Computed values

Compound & Symmetry & Method & Net magnetic moment [μB per atom] \\
\hline
sodalite-type Al6Cd4O12S & - & r2SCAN meta-GGA & 0.00 \\
FeAg intermetallic & P4/mmm, tetragonal & r2SCAN meta-GGA & 1.52 \\